PBEsol predicts that Si: the Si(001) surface with 3 Ge and 1 Si added, structure 4eb775 has an energy from the start of -0.60 eV.